DFT results

HSEsol predicts that Pd3Co4Fe3 (#156) has a density of states within about 0.2 eV of the Fermi energy of 0.356 states/eV per atom, a spin polarization ratio near the Fermi energy of -36.65 % and a maximum spin magnetic moment on a single atom of 3.215 μB.

DFT-PBEsol gives Cu6CaAs2 (#123) a density of states within about 0.2 eV of the Fermi energy of 0.313 states/eV per atom.

AM05 gives Ru8Co (#139) a density of states within about 0.2 eV of the Fermi energy of 1.109 states/eV per atom.

DFT-PBEsol gives Ga4Cu2VZr (#99) (ε_[100] = +3%, uniaxial) a density of states within about 0.2 eV of the Fermi energy of 0.541 states/eV per atom, an energy difference ΔE with respect to the unstrained lattice of 6.210 meV atom⁻¹ and a uniaxial stress σ (positive in tension) of 4.494 GPa.

DFT (LDA) predicts that BaSn5 (P6/mmm) (remark: doubtful) has a density of states within about 0.2 eV of the Fermi energy of 0.424 states/eV per atom.

DFT-PBEsol gives La2NiSnO6 (P4/mmm) (at 3 GPa) a density of states within about 0.2 eV of the Fermi energy of 0.157 states/eV per atom, a spin polarization ratio near the Fermi energy of 10.33 % and a maximum spin magnetic moment on a single atom of 0.425 μB.

DFT-r2SCAN predicts that Ni4PtFe (#12) has a density of states within about 0.2 eV of the Fermi energy of 0.638 states/eV per atom, a spin polarization ratio near the Fermi energy of -55.62 % and a maximum spin magnetic moment on a single atom of 3.147 μB.

BEEF-vdW gives Pt7Fe2 (#162) a density of states within about 0.2 eV of the Fermi energy of 0.883 states/eV per atom, a spin polarization ratio near the Fermi energy of -27.78 % and a maximum spin magnetic moment on a single atom of 3.102 μB.

TM gives Ag3Ni5 (#69) (ε_[100] = -3.6%, uniaxial) a density of states within about 0.2 eV of the Fermi energy of 1.113 states/eV per atom, a spin polarization ratio near the Fermi energy of -66.43 % and a maximum spin magnetic moment on a single atom of 0.563 μB.

r2SCAN-L predicts that W2MoSe3Te3 (#156) (at a pressure of 2 GPa) has a density of states within about 0.2 eV of the Fermi energy of 0.362 states/eV per atom.

DFT-PBEsol predicts that Pt5CrAs (#123) has a density of states within about 0.2 eV of the Fermi energy of 0.840 states/eV per atom, a spin polarization ratio near the Fermi energy of 76.98 %, a maximum spin magnetic moment on a single atom of 2.881 μB, an E_MCA (positive: easy axis, negative: easy plane) of 0.527 meV atom⁻¹, a magnetocrystalline anisotropy constant K (K > 0 for an easy axis) of 5.472 MJ/m³ and a mL (most magnetic element) of 0.180 μB.

HSEsol gives ZnMgGe (#194) a density of states within about 0.2 eV of the Fermi energy of 0.110 states/eV per atom.

DFT-PBEsol gives Fe3Ba2O5 (#65) (same cell size and shape as Ba2Cu3O5) a density of states within about 0.2 eV of the Fermi energy of 0.727 states/eV per atom, a spin polarization ratio near the Fermi energy of -67.35 % and a maximum spin magnetic moment on a single atom of 3.042 μB.

OFR2 predicts that Al3Pd2RhY2La (#38) (ε_[001] = +1.5%, uniaxial) has a density of states within about 0.2 eV of the Fermi energy of 0.699 states/eV per atom.

DFT (LDA) gives Cu4BaP2 (#166) (-3% biaxial strain parallel to (0001)) a density of states within about 0.2 eV of the Fermi energy of 0.307 states/eV per atom.

DFT (LDA) predicts that CmS2 (Fm-3m) has a density of states within about 0.2 eV of the Fermi energy of 0.391 states/eV per atom, an average Fermi velocity of 4.457 10⁵ m/s, a spin polarization ratio near the Fermi energy of 88.23 % and a maximum spin magnetic moment on a single atom of 6.200 μB.